DFT results

When the (110) surface plane of MoCoSi [F-43m] (5.8 Å thick film) is calculated with DFT (PBEsol), the surface energy per unit area is 2.27 J/m2.

We ran optPBE-vdW on the (11-20) surface plane of Y2TeSe [P6_3/mmc] (10.2 Å thick film) (remark: doubtful: it includes the strain energy of another functional's geometry) and found that its surface energy per unit area is 0.99 J/m2.

We ran PET-MAD-S 1.6 (machine-learned potential) on the (100) surface plane of CuZn8 [I4/mmm] (8.0 Å thick film) and found that its surface energy per unit area is 0.96 J/m2.

When the (110) surface plane of MoNiAu2 [P4mm] (5.8 Å thick film) is calculated with DFT (r2SCAN), the surface energy per unit area is 1.76 J/m2.

When the (100) surface plane of V5Ru2Fe [I4/mmm] (8.3 Å thick film) is calculated with HISS (remark: doubtful: it includes the strain energy of another functional's geometry), the surface energy per unit area is 3.34 J/m2.

When the (110) surface of CaAg2TeSe4 [Imma] (5.7 Å film) is calculated with DFT (PBEsol), the surface energy per unit area is 0.25 J/m2.

When the (110) surface plane of MgZrRuRh [F-43m] (6.7 Å thick film) is calculated with DFT (PBEsol), the surface energy per unit area is 2.07 J/m2.

When the (11-20) surface of RbMgIrCl6 [P312] (6.3 Å film) is calculated with DFT (LDA) (remark: doubtful: it includes the strain energy of another functional's geometry), the surface energy per unit area is 0.49 J/m2.